CuNi3O6 (R3); r²SCAN; cell volume per atom: 9 Å³ per atom
FeGeSr (P2_1/m); r²SCAN; formation energy per atom: -0.3 eV atom⁻¹
CsPb3 (Fm-3m); r²SCAN; cell volume per atom: 49 Å³ per atom
Br7Rb5 (P2/m), start: HSE06; GW (G0W0@HSE06); computed energy gap: 5.3 eV
BaEr6Ir2Po2 (Imm2); r²SCAN; mass per unit volume: 10.29 g/cm³; E_hull (compound itself excluded from the hull): 154 meV per atom; DOS(EF): 0.63 per eV per atom
Hf2N4TaY (P6_3/mmc); r²SCAN; mass per unit volume: 11.90 g/cm³; E_hull (compound itself excluded from the hull): 103 meV per atom; cohesive energy per atom: 7.20 eV atom⁻¹; DOS(EF): 0.18 per eV per atom
C2NaO6Sc (R-3); HSE; computed min. direct gap: 6.28 eV
Mn2OSe (Pna2_1); r²SCAN; largest atom-resolved magnetic moment: 3.86 μ_B; saturation magnetic polarisation Js: 0.00 T; min(E_non-FM) − EFM: -202 meV per magnetic atom
Ag2S (disilver sulfide) (C2/c); PET-MAD, harmonic (on a structure that the potential relaxed and DFT didn't); lowest Γ-point optical phonon frequency from a machine-learned potential (negative if imaginary): -27 cm^-1; ML-potential frequency of the top Gamma-point phonon excluding the LO shift: 291 cm^-1; lowest phonon frequency at cell-doubling wavevectors from a machine-learning potential (negative if imaginary): -36 cm^-1; frequency of the most unstable phonon mode with a machine-learned interatomic potential (negative, or 0 if all modes are stable): -36 cm^-1; maximum phonon frequency (machine-learning potential): 327 cm^-1
ordered Hg0.5Zn0.5F2 (Cmmm); HSE; computed energy gap: 3.4 eV
Co2FeSc (R-3m); GGA-PBE; largest atom-resolved magnetic moment: 2.42 μ_B; saturation magnetic polarisation Js: 0.95 T; modulus of the electron spin polarization P(EF): 47 %; min(E_non-FM) − EFM: 87 meV per magnetic atom
AuCaLiSr (F-43m); r²SCAN; formation energy per atom: -0.4 eV atom⁻¹
SrSc2O4 (Cmcm); r²SCAN+U; total magnetic moment per atom: 0.0 Bohr magnetons per atom
NaScSeTe (P3m1); r²SCAN; cell volume per atom: 26 Å³ per atom
Ba4SbCl5 (Immm); r²SCAN+rVV10; cell volume per atom: 37 Å³ per atom
Ba2CCl2N2 (C2/m); r²SCAN+rVV10; cell volume per atom: 24 Å³ per atom
AgAlCs2F6 (P4/mmm); r²SCAN; total magnetic moment per atom: 0.0 Bohr magnetons per atom
CoCrO(AsO4) (C2/c); r²SCAN+U; largest atom-resolved magnetic moment: 2.62 μ_B; saturation magnetic polarisation Js: 0.00 T; min(E_non-FM) − EFM: -11.4 meV per magnetic atom
B4S4V5 (P2/m); GGA-PBE; total magnetic moment per atom: 0.0 Bohr magnetons per atom
Mn4O5Zn (I-4m2); r²SCAN+U; mass per unit volume: 4.69 g/cm³; E_hull (compound itself excluded from the hull): 10 meV per atom
Fr2BiNpO6 (Fm-3m); r²SCAN; cell volume per atom: 18 Å³ per atom
CoGdGe3 (I4mm); r²SCAN; total magnetic moment per atom: 0.0 Bohr magnetons per atom
BaCCo2O6 (P1); r²SCAN+U; cell volume per atom: 12 Å³ per atom
O4Pr2 (C2/c); r²SCAN; mass per unit volume: 6.35 g/cm³
Mg3Se2Te (Imm2); r²SCAN+rVV10; total magnetic moment per atom: 0.0 Bohr magnetons per atom
HfLu2O4S (Cmcm); HSE; computed energy gap: 4.4 eV
KO6Pt2Sc (C2/m); HSE; computed min. direct gap: 3.92 eV
CdMn3S4 (Pmn2_1); r²SCAN (remark: the magnetic order is undecided); total magnetic moment per atom: 0.0 Bohr magnetons per atom
Ni3TeO6 (trinickel tellurate) (R-3); r²SCAN; shear modulus G: 86 GPa; tensile modulus: 223 GPa
NeO6SrTa2 (Amm2); HSE; cell volume per atom: 13 Å³ per atom
BaCaP2O6 (P312); HSE; computed min. direct gap: 6.94 eV
BCdCsS3 (Aem2); r²SCAN; mass per unit volume: 3.45 g/cm³; E_hull (compound itself excluded from the hull): 46 meV per atom